DFT results

orthorhombic K3CuCrO4 (potassium copper chromium oxide) [Cmcm] by r2SCAN meta-GGA → magnetic moment 0.44 μ_B/atom
MnCl2 (manganese chloride), freestanding sheet by DFT (PBEsol) → magnetic moment 1.67 μ_B/atom
Fe3SSe2 [P63/mmc] by DFT (PBE) (remark: doubtful) → magnetic moment 0.06 μ_B/atom
cubic RbMnH3 (rubidium manganese hydride) [Pm-3m] by PW91 → magnetic moment 0.00 μ_B/atom